(Sr, Mo) co-doped monoclinic HfO2 (P21/c) with 3.12% Sr and 3.12% Mo on the cation sites, fully relaxed, single Hf30SrMoO64 SQS
functional: r²SCAN+rVV10
remark: not checked against measurements
smallest pseudocubic lattice constant: 5.101 angstrom
pseudocubic lattice parameter b_pc, with a_pc ≤ b_pc ≤ c_pc: 5.199 angstrom
longest cell edge in the pseudocubic setting: 5.254 angstrom

2H-aluminium nitride, sulfur-germanium pair (S_{N}–Ge_{Al}), lowest formation energy configuration for each q
functional: hybrid DFT (HSE06)
remark: not checked against measurements
min eig(P_ij), elastic dipole tensor, q = -1, E_F − E_VBM = 0 (positive for expansion): 27.3 eV
second-largest principal value of the elastic dipole tensor P_ij at q = -1 with the Fermi level at the valence band edge (positive sign for expansion): 27.9 eV
P_1 in the -1 charge state for E_F = E_v (elastic dipole principal values ordered P_1 ≥ P_2 ≥ P_3, positive for dilatation of the crystal): 32.1 eV

HCN adsorbed on the Al-terminated Ni2Al3(10-11) surface
functional: rev-vdW-DF2
smallest bond length between C of the adsorbate and Al of the surface: 2.00 angstrom
smallest bond length between N of the adsorbate and Al of the surface: 1.83 angstrom
adsorbate C–H bond length: 1.10 angstrom
adsorbate C–N bond length: 1.46 angstrom

Si(111), with one CH3 on each top Si atom, one impact of a neutral 25 eV Ar atom, incident along the normal, aimed at a point 0.1 Å from the highest Si atom, on a line that passes 0.96 Å from H 2.3 Å above the top and 0.99 Å from H 2.3 Å above the top, slab at 0 K, depths below the host's highest atom, negative above it
functional: r²SCAN molecular dynamics
remark: one trajectory, not a mean
projectile depth in the 1.2 fs snapshot: -5.32 angstrom
projectile depth in the 7.1 fs snapshot: -4.67 angstrom
projectile depth in the 13.1 fs snapshot: -4.02 angstrom
projectile depth in the 19.8 fs snapshot: -3.40 angstrom
projectile depth in the 31.5 fs snapshot: -2.75 angstrom
projectile depth in the 72.1 fs snapshot: -2.84 angstrom

TiAl3 (I4/mmm), Y migration by the vacancy mechanism, on Al's site, paired with a vacancy of Al
functional: PBEsol on r²SCAN geometries
remark: not checked against measurements
E_b(solute–vacancy), with E_b > 0 for attraction: 0.59 eV

Sc-Al compound ScAl (Pm-3m, cubic), vacancy-assisted indium migration, begun from In on an Sc site and an Sc vacancy, lowest pair configuration with In relocated to an Al site
functional: RPBE on r²SCAN geometries
remark: not checked against measurements; the whole cell distorts, so it may depend on the cell's size; an upper bound; activation energies built on it missed their lab check
migration energy for three-dimensional diffusion: 1.38 eV
peak energy of the highest impurity–vacancy exchange step, measured from the most strongly bound impurity–vacancy pair: 1.13 eV

Si0.5Ge0.5(100) surface with OH bound to the Si atom and H to the Ge atom of each dimer, on alternating sides of the row, Cl atom (bonded to Al; one of 3 alike) of intact adsorbed AlCl3, adsorption density 0.82 nm⁻²
functional: r²SCAN+rVV10
remark: one random arrangement of the alloy
Cl–Al bond length: 2.12 angstrom
height above the topmost non-hydrogen atom of the adsorbate-free surface: 1.5 angstrom

CoSi2(111)/bilayer graphene coincidence interface with Si-terminated CoSi2, Ru on a Si site, 1.10 nm² per solute atom, 3:7 coincidence of surface unit cells, 10.9° in-plane rotation, strain in graphene of 0.1% and 0.1%
functional: RPBE+D4
remark: not checked against measurements; an idealized interface, with no sites tried inside the graphene; the solute relaxes over 1 Å off that site
minimum segregation energy over all sites, relative to a substitutional site in bulk CoSi2 (negative if bound): -0.93 eV

O occupying an interstitial site under the Al-terminated (110) surface of gamma-TiAl, indices of the four-atom cell, the most weakly bound atom of an adsorbed layer of 10.2 O atoms/nm² (7 per cell), with the others left on the surface, most stable site up to 2.15 Å deep
functional: rev-vdW-DF2
remark: metastable, as a structure with another adatom moved lies lower
O z-coordinate relative to the top atoms of the clean slab (positive towards vacuum): -0.97 angstrom
r(O–nearest Al): 1.83 angstrom
r(O–nearest Ti): 2.01 angstrom
d(O–O) to the nearest other atom of the adlayer: 2.61 angstrom
QTAIM charge of O: -1.58 e

a-In-Ga-O (cation ratio In:Ga = 1:1), O atom (bonded to 3 In and 1 Ga; 3.34 Å from the defect) at an O vacancy (charge 0; the missing O was bonded to 1 In and 2 Ga; nearest metals Ga at 1.5 Å, In at 1.6 Å, Ga at 2.6 Å, Ga at 3.3 Å and In at 3.4 Å)
functional: HSE06 on r²SCAN geometries
remark: such values missed their lab check; a learned potential made the glass
¹⁷O quadrupole coupling C_Q (eQV_zz/h): 1.78 MHz

a-In-Ga-O (cation ratio In:Ga = 3:1), Ga atom (with a share of the trapped electrons; neighbours O at 1.84, 1.85 and 2.01 Å; nearest metal In at 2.68 Å; 1.64 Å from the defect) at an O vacancy (charge 0; the missing O was bonded to 2 In and 1 Ga; nearest metals In at 1.6 Å, Ga at 1.6 Å, In at 2.3 Å, In at 3.2 Å and Ga at 3.5 Å)
functional: HSE06 ΔSCF on r²SCAN geometries
remark: not checked against measurements; a learned potential made the glass
gallium 2p core-level binding energy minus its mean value in the film without defects: -0.33 eV

zinc-blende gallium monoarsenide, interstitial titanium atom (Ti_{i}), defect charge +1, spin moment 3 μ_B, phonon-electron scattering not included
functional: PBEsol (partly with r²SCAN force constants) + T-matrix and Boltzmann transport
remark: the same calculation in r2SCAN missed its lab check on dopants that give free carriers; the defect's scattering is probably a little low; leaves out scattering by the defect's spin or reorientation
defect concentration for a 10% reduction in lattice thermal conductivity at 300 K: 1.7e+19 cm⁻³
defect concentration for a 50% reduction in lattice thermal conductivity at 300 K: 2.9e+20 cm⁻³

low-cristobalite SiO2(101) (single-silanol coverage: 4.9 nm⁻²), band of the bend of CH bonded to two C and Ir (mixed with the C-C stretch of CH bonded to two C and Ir; scissor of CH2 bonded to two C; the highest in wavenumber of 8 such; one mode per cell) at the reacting site after the step O-H* + Ir(EtCp)(cod) → O-Ir(cod)* + EtCpH (cod = 1,5-cyclooctadiene), 1.6 nm² supercell
functional: r²SCAN+rVV10
remark: such values missed their lab check in r2SCAN+rVV10; the product may have lower forms
harmonic normal-mode frequency: 1474 cm-1

HfZrO4 (Pc), Al on Zr's site next to interstitial H, polar orthorhombic phase, Hf and Zr in alternate (001) planes, charge -1, spin 1/2, about C1 symmetry, nucleus: Zr with 7 O at 2.06 to 2.28 Å, 3.47 Å from the atom with the most spin
functional: hybrid DFT (HSE06)
remark: not checked against measurements; this charge is never the stable one
C_Q(⁹¹Zr): -17.7 MHz
asymmetry parameter of the electric-field-gradient (EFG) tensor: 0.82

near-interface H interstitial at Al2O3 on Al0.25Ga0.75N(0001), depth 0.9 Å in Al0.25Ga0.75N from interface 2 (N-polar (000-1) Al0.25Ga0.75N/Al2O3), q = +1: bonded to 1 N, q = -1: bonded to 2 Al
functional: HISS
remark: one site in one model; one charge is only metastable; the H stays a proton, with its electrons on the stack's own atoms; the same calculation in HSE06 missed its lab check
thermodynamic charge transition level ε(+1/0) referenced to the Al0.25Ga0.75N valence band maximum: 5.32 eV

gallium mononitride (P6_3mc, hexagonal), F_N at an (a+c)-type threading mixed dislocation, b = 1/3⟨11-23⟩, line direction [0001], slip plane (1-100), lowest-energy core found, one defect every 10.4 Å along the line
functional: HSE06 on r²SCAN geometries
remark: the same calculation in r2SCAN missed its lab check in Si; may not be converged with the cell's size; the clean core glided as it trapped holes
defect–dislocation binding energy at E_F = E_V + 1 eV, positive for attraction: 2.62 eV
defect–dislocation binding energy at E_F = E_V + 2.79 eV, positive for attraction: 4.60 eV

Rh(CH2CHCH2)(CO)2* ⟶ Rh(CO)2* + CH2CHCH2* on Al/Rh-terminated RhAl(110) with a C2H5 areal density of 4.0 per nm², 1.01 nm² surface supercell
functional: harmonic transition-state theory on r²SCAN+rVV10//rev-vdW-DF2
remark: the same calculation in rev-vdW-DF2 missed its lab check on clean surfaces' barriers; DFT didn't follow the whole path; may be too fast, as any rise to the separated fragments isn't counted
log10 of the reactive sticking probability at 300 °C, assuming no blocking by the layer: 0.0

cubic yttrium sesquioxide (Ia-3, cubic), copper-for-yttrium substitution (Cu_{Y}), charge 0, spin 1, on the Y site with 6 O at a mean 2.28 Å, about S6 symmetry, nucleus: Y with 6 O at 2.25 to 2.32 Å, 3.44 Å from the atom with the most spin, mean of 6 alike
functional: hybrid DFT (HSE06)
remark: hardly checked against measurements for such a metal; the isotropic part lacks core polarization
isotropic hyperfine constant a of yttrium-89: 1.11 MHz
anisotropic ⁸⁹Y hyperfine parameter b (A∥ = a + 2b): -0.13 MHz

Sb atom inserted into amorphous AlN, defect charge +1, energetically preferred site of each cell, arithmetic mean over cells
functional: DFT (r2SCAN)
remark: a learned potential made the glass
atoms-in-molecules (AIM) charge on Sb: 0.30 e
net spin magnetization: 0.0 μ_B

[Sc(C5H7O2)(OH)(H2O)3]⁺ dissolved in water, octahedral, singlet, ligand bound by 2 carbonyl O; ligand, in any protonation state: acetylacetonate
functional: ωB97M-V/SMD//B3LYP-D4 with no outer waters
HOMO energy level (E_HOMO): -9.066 eV
ε_LUMO (orbital may be diffuse): 0.397 eV
solvation free energy (continuum model): -340.5 kJ/mol
dipole moment (origin at the center of mass): 14.50 D

third transition structure of water cleaving the Si-O bond of Si(OH)2F-OSiH3 (SiO2 cluster model) in aqueous solution, 6 further explicit waters, in pure water, associative path; at this point: H transfer
functional: B3LYP-D4/C-PCM
r(Si–O_leaving): 1.866 angstrom
imaginary frequency magnitude: 443 cm-1

titanium (P6_3/mmc, hexagonal), vacancy-assisted lithium migration, substituting for Ti, as a complex with a vacant Ti site
functional: DFT (r2SCAN)
remark: a structure wasn't relaxed in its final electronic state
μ(Li) in the lowest-energy state: 0 μ_B
ΔV_rel (ground state): -6.3 Å^3
nearest lithium-titanium separation in the lowest-energy state: 2.85 angstrom

bond scission in CHCHCHC* yielding CCHCHC* + H* on hexagonal MoSi2(10-11) terminated by Si atoms
functional: r²SCAN+rVV10//rev-vdW-DF2
remark: the same calculation in rev-vdW-DF2 missed its lab check; the surface itself rearranges; a much lower path may exist
activation energy from the adsorbed reactant: 1.05 eV

surface step Zr(C2H5)Cl3* → ZrCl3* + C2H5* on Al-terminated ZrAl3(110) with the D0₂₃ structure
functional: rev-vdW-DF2
remark: this method missed its lab check
activation energy from the adsorbed reactant: 0.63 eV